formula, symmetry, case, theory, remark, specific surface energy [J/m^2]
Mg3ZnInAsSe4, R3m, (11-26) surface, DFT (r2SCAN), may be polar, 0.72
BaAg₄Zn(30-31) slab, "P-6m2, #187", -, DFT (r2SCAN), -, 0.76
Ba₂TiO₄(100) slab, "Fmm2, #42", -, DFT (r2SCAN), -, 0.44
ScMgB4, P6/mmm, (10-12) surface, DFT (r2SCAN), -, 2.21